Computed values

In3Ga3As2P4 in Pmm2
functional: PET-OMAD-S (machine-learned potential)
formation energy: -0.3 eV/atom

Hg2PI2 in P-1
functional: r²SCAN+D3(BJ)
remark: without LO-TO splitting
highest zone-center phonon frequency: 430 cm-1